Simulation summary

CuAu-type In0.5Ga0.5P was studied in DFT (r2SCAN), where its bulk modulus equals 77 GPa.
CuGaSeS in I212121 was studied in DFT (r2SCAN), where its shear modulus equals 35 GPa and its Young's modulus equals 92 GPa.
Within DFT (r2SCAN), thorium osmium antimonide (ThOsSb3) in Pbcm, No. 57 is found to have a density of 10.50 g/cm³, a cohesive energy of 4.83 eV/atom and a states at Fermi level of 0.48 per eV per atom.
The (210) surface plane of calcium lanthanum nickel nitride (CaLaNiN2) in Pnma, No. 62 was studied in DFT (r2SCAN), where its work function equals 2.62 eV.
Within GW (G₀W₀@r2SCAN), ordered KGeTa0.5Nb0.5O5 in Pna2_1, No. 33 (start: r²SCAN) is found to have a computed band gap of 6.10 eV.
Within a calculation of effective masses (r2SCAN on HSE06's structure, without spin-orbit coupling), thortveitite-type Mg2As2O7 in C2/m is found to have a holes' distance to the next band at their edge of 0.39 eV.
SrRhAl4Si2 in R-3m was studied in DFT (r2SCAN), where its density equals 3.65 g/cm³, its energy above competing phases equals 83 meV/atom, its cohesive energy equals 4.36 eV/atom and its states at Fermi level equals 0.34 per eV per atom.
scandium niobium nitride (ScNb2N3) in R-3m, No. 166 was studied in DFT (r2SCAN), where its bulk modulus equals 297 GPa.